According to r²SCAN+rVV10, tetragonal Hf0.5Zr0.5O2 (P42/nmc) (film constrained in plane to the (111) net of the polar phase, biaxially strained by +1%, own lowest-energy orientation, alloy modeled by one Hf16Zr16O64 SQS) has a volume per cation site of 33.57 Å³ and a mean in-plane stress (positive if tensile) of 2.2 GPa.
According to ωB97M-V//ωB97X-D3(BJ), the homogeneous gas-phase ligand-transfer reaction [Ni(allyl)(Cp)] + BH3 → [NiH(Cp)] + BH2CH2CHCH2 (remark: not checked against measurements) has a reaction enthalpy at 298 K of 72.7 kJ/mol, a Gibbs energy of reaction at 100 °C and 1 bar of 49.7 kJ/mol, a Gibbs energy of reaction at 200 °C and 1 bar of 43.5 kJ/mol, a Gibbs energy of reaction at 300 °C and 1 bar of 37.3 kJ/mol and a Gibbs energy of reaction at 400 °C and 1 bar of 31.1 kJ/mol.
At the r²SCAN level, crystalline Si3Ge (P-4m2) with 7.5×10²⁰ cm⁻³ of Sn impurities at 2.08% Si-site occupancy (ordered alloy, periodic array of neutral dopants, site beside 2 Si and 2 Ge, at the undoped r2SCAN lattice, site symmetry mm2, no spin-orbit coupling) (remark: not checked against measurements; another form is close in energy, and other methods may prefer it) shows a dopant scattering potential for electrons (rms matrix element times cell volume, between states 0.57 Å⁻¹ apart and 0.21 eV from the band edge) of 21 eV Å³.
At the r²SCAN-D4//ωB97X-D3(BJ) level, gaseous NiCl2(SMe2)⁺ (doublet, cation of: dichloro(dimethyl sulfide)nickel) (remark: a ground state's spin is unsure) shows an electronic energy of the quartet relative to the doublet of 0.69 eV.
According to B2GP-PLYP-D3(BJ)//ωB97X-D3(BJ), the gas-phase dissociative electron attachment e⁻ + AgCl(CNMe) → AgCl⁻ + CNMe (CNMe: methyl isocyanide) (remark: not checked against measurements) has a thermochemical threshold energy at 0 K of 0.22 eV.
At the PBEsol on r²SCAN geometries level, Cu diffusion via vacancies in TiAl3 [I4/mmm] (substituting for Al, as a complex with a vacant Al site) (remark: not checked against measurements; the host rearranges differently round the pair and the lone vacancy) shows a solute-vacancy binding energy (positive if they attract) of 0.27 eV.
At the scalar-relativistic r²SCAN level, an isolated pair of neutral H and Y atoms (lowest electronic state found) shows a highest occupied orbital energy (1.2 Å apart) of -3.80 eV, a highest occupied orbital energy (1.3 Å apart) of -3.78 eV, a highest occupied orbital energy (1.4 Å apart) of -3.78 eV and a highest occupied orbital energy (1.5 Å apart) of -3.80 eV.
At the r²SCAN+rVV10//rev-vdW-DF2 level, the reaction CH3N(C)CH2CNCH* + O* → CH3N(C)CH2CNC* + OH* on the Ni(111) surface (remark: not checked against measurements) shows a reaction energy (each species adsorbed separately) of -0.16 eV.